Compound & Symmetry & System & Theory & Remark & Result \\
\hline
Al23O7 & P3m1 & - & r²SCAN+rVV10, for its lowest face & - & surface energy 0.39 J/m2; workfunction ϕ 4.56 eV \\
Al2TaTi & P4/mmm & (100) facet, sites: 2 & the study of adsorption in the RPA (on RPBE's orbitals and structures) & - & RPA energy of CO bound to a single surface atom minus that at its lowest-energy other site 0.15 eV \\
In8AsP7 & F-43m & - & HSE06 with spin-orbit coupling & - & HSE06 band gap reduction due to spin-orbit coupling 0.05 eV \\
V3Ca5O13 & P-6 & - & r²SCAN+U & - & magnetic moment 0.00 μ_B/atom \\
Sc15RbO4 & P-6m2 & - & DFT (r2SCAN) & - & fractional area of the dominant set of symmetry-equivalent faces on the Wulff polyhedron 84 %; elongation ratio of the Wulff shape 1 \\
Al4MgAs4Te & P2_1 & carriers: holes & hybrid DFT (HSE06) & - & HSE06 hole effective mass along the lightest direction 0.36 m_0; largest eigenvalue of the HSE06 hole effective mass tensor 1.10 m_0; assured valence-band density of states effective mass at the HSE06 level 0.58 m_0; HSE06 hole complexity factor 0.9; assured p-type complexity factor at the HSE06 level 0.9; smallest HSE06 direct gap between the top two valence bands near the band edge 0.05 eV \\
K3NaFe2O8 & C2/c & - & DFT (r2SCAN) & - & formation energy from the elements -1.55 eV/atom \\
Mo3W28N48 & P31m & - & DFT (r2SCAN) & - & ρ 11.70 g/cm3; energy above the lowest-energy combination of other phases 82 meV atom⁻¹; E_coh 6.42 eV/atom; Fermi-level density of states 0.21 per eV per atom \\
AlGaCo2 & Fm-3m & hydrogen at an interstitial site & DFT (r2SCAN) & - & net spin moment change of the simulation cell after inserting one hydrogen atom 0.00 μ_B \\
LaCa4AsSe4 & I4/m & - & r²SCAN+rVV10 & - & incompressibility 56 GPa \\
ErPrO3 & Pnma & hydrogen at an interstitial site & r²SCAN, against HSE06's band edges & 4f levels left out & defect donor level below the conduction band edge 2.57 eV; defect acceptor level above the valence band edge 3.72 eV; depth of the deepest CTL from the closest band edge 2.57 eV; formation energy of H_i⁺ at the VBM relative to H2 gas -1.88 eV \\
Gd7TiV7SiO32 & Fmm2 & - & hybrid DFT (HSE06) & the magnetic order is undecided & maximum local magnetic moment 6.90 μ_B; magnetization 0.13 T; energy by which FM order is favored over the best competing order -1 meV per magnetic atom \\
TiGa4InSc3ZnO15 & C2/m & - & DFT (r2SCAN) & - & cell volume per atom 11.8 Å^3/atom \\
Au2NiO2 & R-3m & - & DFT (r2SCAN) & - & calculated band gap 0.00 eV \\
Ir2Rh2Si3As & P2_1/c & - & DFT (r2SCAN) & - & formation energy from the elements -0.69 eV/atom \\
Rh3Ni2Ca & P6/mmm & (11-21) facet, no spin & DFT (r2SCAN) & - & vacuum work function 4.33 eV \\
Mo3Na2Se4 & P-1 & neutral selenium vacancy & r²SCANh & - & vacancy-induced change in total magnetic moment 0.00 μ_B \\
GaAl3N4 & Cm & - & DFT (r2SCAN) & - & magnetic moment 0.00 μ_B/atom \\
Ga5Ba3KSe10Cl2 & P1 & - & r²SCAN+U, at the ground state's structure & - & estimated energy separation from the Ce³⁺ 5d state to the conduction band minimum 0.95 eV \\
Co2VB4 & Immm & - & DFT (r2SCAN) & - & shear elastic modulus 212 GPa; E 519 GPa \\
Rh7Ta4Hf2Sb7 & P1 & helium at an interstitial site & DFT (r2SCAN) & - & net spin moment change of the simulation cell after inserting one helium atom 0.00 μ_B \\
W2HgSe2S2 & P-3m1 & carriers: both & HSE06 with spin-orbit coupling where it matters, over all directions & - & effective mass of electrons 0.11 m_0 \\
HgTa28Te4Se4 & Cmcm & - & r²SCAN+rVV10 & - & ρ 13.76 g/cm3; energy above the lowest-energy combination of other phases 3 meV atom⁻¹; E_coh 7.16 eV/atom; Fermi-level density of states 0.63 per eV per atom \\
GeSi & P-6m2 & - & r²SCAN+rVV10 & - & incompressibility 86 GPa \\